First-principles data

When AlInF$_{4}$ [I4/mcm] is calculated with DFT (r2SCAN), the indium electric field gradient (V$_{zz}$) is 2.08 ×10²¹ V/m², the EFG asymmetry parameter η at the In site is 0.00, the In quadrupolar coupling constant C$_{Q}$ (absolute value) is 38.8 MHz, the highest NQR transition frequency for In is 6.47 MHz, the aluminum electric field gradient (V$_{zz}$) is -2.08 ×10²¹ V/m² and the EFG asymmetry parameter η at the Al site is 0.00.

We ran r²SCAN+U on Co$_{3}$O$_{7}$P [R3m] and found that its net magnetic moment μ is 0.00 μB/atom.